Compound & Symmetry & Case & Method & Remark & Result \\
\hline
h-BN & - & defect pair of N on the B site and H at an interstitial site, using measured cell parameters, net charge +1 & r²SCAN & such values missed their lab check & N 1s initial-state CLS (binding-energy scale, perfect-crystal reference) of one atom at a distance of 0.5 Å from the defect centre 7.94 eV; N 1s binding-energy shift from the defect-free crystal in the initial-state approximation (average of 3 atoms 1.7 Å from the defect center) 3.08 eV; N 1s initial-state CLS (binding-energy scale, perfect-crystal reference) of one atom at a distance of 2.4 Å from the defect centre 1.21 eV; N 1s initial-state CLS (binding-energy scale, perfect-crystal reference) of one atom at a distance of 3.0 Å from the defect centre 1.05 eV \\
wurtzite GaN & No. 186 & defect pair of substitutional As on the N site and substitutional Zn on the Ga site, in the q = +1 charge state & r²SCAN & such values missed their lab check; the ground state's spin is unsure & initial-state N 1s ΔBE referenced to the defect-free host (1 atom, distance to defect center 2.4 Å, algebraic minimum over 2 nonequivalent sites at that distance) 0.42 eV; average initial-state N 1s core-level shift (CLS, binding-energy scale) from pristine bulk for 2 atoms in the shell 2.4 Å from the defect center, higher in value of the shell's 2 environments 0.50 eV; N 1s initial-state CLS (binding-energy scale, perfect-crystal reference) of one atom at a distance of 3.2 Å from the defect centre 0.30 eV; N 1s binding-energy shift from the defect-free crystal in the initial-state approximation (average of 2 atoms 4.3 Å from the defect center) 0.65 eV \\